Simulation summary

formula & method & remark & result \\
\hline
P_Se point defect in suspended monolayer 2H-WSe$_2$ & r2SCAN+rVV10 & a lower bound, as the guest's own compounds aren't counted; not checked against measurements & ΔH$_f$ of the neutral defect, W-rich, P referenced to black P 0.69 eV; ΔH$_f$ of the neutral defect, Se-rich, P referenced to black P 1.50 eV \\
Ti_Mo point defect in suspended monolayer 2H-MoS$_2$ & rev-vdW-DF2 & not checked against measurements & E$_f$(q = 0), μ_Ti = μ(hcp Ti), μ_Mo = μ(bcc Mo) -0.04 eV \\
In_Mo point defect in suspended monolayer 2H-MoSe$_2$ & rev-vdW-DF2 & not checked against measurements & formation energy when neutral (from solid In and bcc Mo) 4.38 eV \\
Se_S point defect in suspended monolayer 2H-WS$_2$ & HSE06 & not checked against measurements & E$_{form}$ of the neutral defect relative to elemental solid Se and α-S 0.40 eV \\
S at the Se site of monolayer PdSe$_2$ in the pentagonal phase (free-standing) & rev-vdW-DF2 & not checked against measurements & formation energy when neutral (from α-S and solid Se) -0.05 eV \\
Au_Pt point defect in suspended monolayer 1T-PtSe$_2$ & HSE06 & a hybrid suits the metal reservoir poorly; a lower bound, as the guest's own compounds aren't counted; not checked against measurements & formation energy of the neutral defect under Pt-rich conditions, with μ_Au referenced to fcc Au 2.36 eV; formation energy of the neutral defect under Se-rich conditions, with μ_Au referenced to fcc Au 0.81 eV \\
a vacancy of Se beside a vacancy of Se across the layer in free-standing monolayer SnSe (puckered) & r2SCAN+rVV10 & depends on the cell's size; not checked against measurements & E$_{form}$ of the neutral state, Se-rich limit (μ_Se = bulk Se) 3.80 eV; neutral defect formation energy (Sn-rich) 2.50 eV; neutral defect formation energy (Se-rich) 3.80 eV \\
Ni adatom on free-standing monolayer 2H-MoTe$_2$ & r2SCAN+rVV10 & the same atoms are lower as another defect; not checked against measurements & neutral defect formation energy referenced to fcc Ni 1.90 eV \\
Al_In in free-standing monolayer InSe & r2SCAN+rVV10 & not checked against measurements & formation energy when neutral (from fcc Al and solid In) -0.40 eV \\
O2 on Se's site in free-standing monolayer 1T-ZrSe2 & HSE06 & depends on the cell's size; the same atoms are lower as another defect; a lower bound, as the guest's own compounds aren't counted; not checked against measurements & formation energy in charge state 0, Zr-rich conditions, with O in equilibrium with O$_2$ gas -6.39 eV; formation energy in charge state 0, Se-rich conditions, with O in equilibrium with O$_2$ gas -4.04 eV \\
Cu adatom defect in free-standing monolayer phosphorene & r2SCAN+rVV10 & not checked against measurements & neutral defect formation energy referenced to fcc Cu 1.54 eV \\
Pt_N in free-standing monolayer h-BN & HSE06 & depends on the cell's size; a hybrid suits the metal reservoir poorly; not checked against measurements & formation energy when neutral (from fcc Pt and N2 gas) 6.23 eV \\
vacancy of S in free-standing monolayer PdS2 (pentagonal) & rev-vdW-DF2 & not checked against measurements & formation energy of the neutral defect relative to α-S 2.03 eV; neutral defect formation energy (S-rich) 2.03 eV; neutral defect formation energy (Pd-rich) 1.74 eV \\
Ti_ads on free-standing monolayer puckered SnS & rev-vdW-DF2 & the same atoms are lower as another defect; depends on the cell's size; not checked against measurements & neutral formation energy referenced to hcp Ti 2.26 eV \\
Al_Ga in free-standing monolayer GaTe & rev-vdW-DF2 & not checked against measurements & formation energy when neutral (from fcc Al and solid Ga) -0.18 eV \\
Se vacancy in freestanding monolayer 1T-HfSe$_2$ & HSE06 & depends on the cell's size; not checked against measurements & E$_{form}$ of the neutral state, Se-rich limit (μ_Se = bulk Se) 3.52 eV; neutral defect formation energy (Hf-rich) 1.19 eV; neutral defect formation energy (Se-rich) 3.52 eV \\
vanadium-for-hafnium substitution in an isolated 1T-phase HfS$_2$ monolayer & r2SCAN+rVV10 & a lower bound, as the guest's own compounds aren't counted; not checked against measurements & E$_{form}$ of the neutral defect, Hf-rich, V reference: bcc bulk 2.95 eV; E$_{form}$ of the neutral defect, S-rich, V reference: bcc bulk -2.26 eV \\
Te interstitial inside the layer of free-standing monolayer 2H-WTe$_2$ & rev-vdW-DF2 & the same atoms are lower as another defect; not checked against measurements & E$_{form}$ of the neutral state, Te-rich limit (μ_Te = bulk Te) 3.59 eV \\
Nb_Zr point defect in suspended monolayer 1T-ZrS$_2$ & HSE06 & not checked against measurements & formation energy when neutral (from bcc Nb and hcp Zr) 2.34 eV \\
Te_S point defect in suspended monolayer 1T-PtS$_2$ & HSE06 & a hybrid suits the metal reservoir poorly; not checked against measurements & E$_{form}$ of the neutral defect relative to elemental solid Te and α-S 0.24 eV \\
single Se adatom on a freestanding 1T-SnSe$_2$ monolayer & rev-vdW-DF2 & not checked against measurements & E$_{form}$ of the neutral state, Se-rich limit (μ_Se = bulk Se) 0.67 eV; neutral defect formation energy (Sn-rich) 1.07 eV; neutral defect formation energy (Se-rich) 0.67 eV \\